Simulation summary

## Si0.5Ge0.5(100)-(2×1):H with one H bonded to each dimer atom versus amorphous SiO2 with 4.1 OH per square nanometre, initial uptake of (cyclopentadienyl)tris(dimethylamido)hafnium with no inhibitor, precursor pressure of 10 Pa
transition-state theory on rev-vdW-DF2//r²SCAN+rVV10 (no better than guessing on published processes) results
remark: this method missed its lab check on sticking probabilities; first steps on ideal surfaces, not a film's selectivity; one patch of a glass that a learned potential made; the slab has a lower form; this approach missed its lab check on selectivity
log10(rate on H-terminated SiGe / rate on SiO2) at 150 °C: -3.0
log10(rate on H-terminated SiGe / rate on SiO2) at 250 °C: -3.7
log10(rate on H-terminated SiGe / rate on SiO2) at 350 °C: -4.0